| crystal | symmetry | case | theory | HER driving force of conduction-band electrons at pH 7 from HSE06 [eV] | VBM offset below the O₂/H₂O redox level at pH 7 (HSE06) [eV] | minimum HSE06 band-edge margin of the lowest-energy surface for straddling the water redox potentials at neutral pH [eV] |
|---|---|---|---|---|---|---|
| LiCuSiS3(100) | P2_1 | against: water | band alignment (HSE06, as a correction to r2SCAN+rVV10) | 1.32 | 0.55 | 0.55 |
| Cu2Si2S5(100) | Cmc2_1 | against: water | band alignment (HSE06, as a correction to r2SCAN+rVV10) | 0.88 | 0.56 | 0.56 |
| WS2 | P-6m2 | (0001) surface, against: water | band alignment (HSE06, as a correction to r2SCAN+rVV10) | 0.23 | 0.31 | 0.23 |
| W3MoS8(0001) | P-6m2 | - | band alignment (HSE06, as a correction to r2SCAN+rVV10) | -0.04 | 0.06 | -0.04 |